DFT results

ThFeAl (I41md) / r²SCAN / theoretical density: 7.92 g/cm^3 / cohesive energy of the solid: 4.78 eV atom⁻¹ / total density of states (TDOS) at EF: 0.724 per eV per atom
Si2H4O(OH)Cl (P1) / r2SCAN+D4 / theoretical density: 1.55 g/cm^3 / decomposition energy ΔEd (compound minus competing phases): 131 meV per atom
NaCo2S2 (P-3m1) / r²SCAN (remark: the magnetic order is undecided) / largest atom-resolved magnetic moment: 1.94 Bohr magnetons / volume magnetization μ0M: 0.00 T / absolute DOS spin polarization at EF: 0.0 % / ferromagnetic stabilization energy relative to the lowest competing magnetic order: -2.1 meV per magnetic atom
FeSi2 (Cmcm) / r²SCAN / formation energy per atom: -0.18 eV atom⁻¹; vs measured: FeSi2 (β-lebeauite, Cmce): formation enthalpy = -19.4 kcal/mol (298 K)
U3N4S (R-3m) / r²SCAN / largest atom-resolved magnetic moment: 1.19 Bohr magnetons / volume magnetization μ0M: 0.38 T / absolute DOS spin polarization at EF: 100 % / ferromagnetic stabilization energy relative to the lowest competing magnetic order: 6 meV per magnetic atom
LiRhS2 (P-3m1) / r²SCAN / computed band gap: 1.08 eV
RbLaTc2O6 (Pmma) / r²SCAN / theoretical density: 6.79 g/cm^3 / decomposition energy ΔEd (compound minus competing phases): -50 meV per atom / cohesive energy of the solid: 5.72 eV atom⁻¹
Al2CO (Pna21) / GGA-PBE / modulus of rigidity: 82.5 GPa / tensile modulus: 209 GPa